Computed values

formula & symmetry & system & theory & remark & result \\
\hline
TaN (tantalum(III) nitride) & P-6m2, no. 187 & freestanding 1.34-nm-diameter nanowire oriented along the [0001] direction, 38 atoms per repeat, as Ta19N19 & RPBE on rescaled r2SCAN geometries & not checked against measurements & per-atom excess energy E$_{exc}$ vs. bulk (0 K) 0.552 eV atom⁻¹; energy relative to bulk, normalised to the nominal surface area (T = 0 K) 2.71 J/m² \\
α-cristobalite SiO$_{2}$(101) slab bearing 4.9 single silanols (≡Si-OH) per square nanometer of surface & - & band of the torsion of OH bonded to Mo (mixed with the motion of the slab's own bonds; one mode per cell) at the reacting site after the step O-MoCl4* + H2O → O-MoCl3(OH)* + HCl (earlier: MoCl5 binds at O-H and loses Cl as HCl), 1.6 nm² cell & r2SCAN+rVV10 & the product may have lower forms; less sure, as it couples to atoms that were held & fraction of the band's vibrational character from the assigned motion 65 % \\
AlAs (aluminium arsenide) & F-43m, no. 216 & in compression along [100], other stresses relaxed & r2SCAN meta-GGA & - & smallest aluminum–arsenic separation at maximum stress between atoms that were neighbours at zero strain 2.46 angstrom; longest Al-As distance at maximum stress among pairs that are neighbours in the undeformed lattice 2.46 angstrom \\
amorphous 1:4:1 indium-gallium-zinc oxide & - & O atom (neighbours Ga at 1.89 Å (which has 5 O), Zn at 1.96 Å (4 O), In at 2.07 Å (5 O)), defect-free, quenched sample 3, 1 eV broadening, energy scale calibrated to ZnO's measured peak & r2SCAN with a full core hole & such values missed their lab check; a learned potential made the glass & O K-edge onset energy (σ = 0.25 Mb) 531.52 eV; O K-edge XAS intensity-weighted average energy (IWAE, 528–548 eV) 538.78 eV; energy of the 1st of 3 peaks in the oxygen K-edge X-ray absorption spectrum 534.1 eV; O K-edge NEXAFS peak energy (2nd peak out of 3) 538.9 eV; O K-edge absorption peak energy (3rd of 3 peaks) 543.8 eV \\